First-principles data

| Crystal | Symmetry | System | Method | Remark | ⁴⁷Ti hyperfine matrix eigenvalue with the smallest absolute value [MHz] | ⁴⁷Ti hyperfine matrix eigenvalue with the second-largest absolute value [MHz] | Principal value of A(⁴⁷Ti) with the largest magnitude [MHz] | a_iso^core(⁴⁷Ti) [MHz] |
|---|---|---|---|---|---|---|---|---|
| rutile TiO2 | - | Cr substituting for Ti, charge -1, spin 3/2, about D2h symmetry, nucleus: Ti with 6 O at 1.89 to 2.00 Å, 2.91 Å from the atom with the most spin, mean of 2 alike | HSE06 | hardly checked against measurements for such a metal | -0.91 | -1.08 | -1.41 | 0.14 |
| Hf1 O4 Si1 | I4_1/amd | Ti substituting for Hf, charge +1, spin 1/2, about C1 symmetry, nucleus: Ti with 7 O at 1.93 to 2.23 Å, part of the defect, 2.82 Å from the atom with the most spin | HSE06 | transition-metal guests' couplings missed their lab check | 0.90 | 1.26 | 1.37 | -0.38 |